DFT results

the reactant complex of the gas-phase insertion TaH3Cp2 + GeH2 → TaH2(GeH3)Cp2, singlet
functional: ωB97X-D3(BJ)
length of the Ta–H bond that is cleaved in the reaction: 1.84 angstrom
MBO of the Ta–H bond that breaks in the reaction: 0.58
Ta–Ge distance (bond formed in the reaction): 3.19 angstrom
Mayer bond order (MBO) of the Ta–Ge bond created during the reaction: 0.43
Ge–H distance (bond formed in the reaction): 1.81 angstrom
Mayer bond order (MBO) of the Ge–H bond created during the reaction: 0.37

the gas-phase ligand exchange TaI5 + SiH(CH3)3 → TaHI4 + SiI(CH3)3
functional: ωB97X-D3(BJ)
d(Ta–H) of the new bond in the first product: 1.72 angstrom
Mayer bond order of the new Ta-H bond in the first product: 0.93
partial atomic charge (Hirshfeld) on Ta in product 1: 0.34 e
length of the new silicon–iodine bond in the second reaction product: 2.45 angstrom
Mayer bond order of the new Si-I bond in the second product: 1.06
Si Hirshfeld charge (product 2): 0.35 e

Mo (Im-3m, cubic), Ta-H pair (Ta on Mo's site and interstitial H), supercell, N_sites = 108
functional: r2SCAN
distance between the tantalum and hydrogen atoms in the most energetically favorable arrangement found: 2.85 angstrom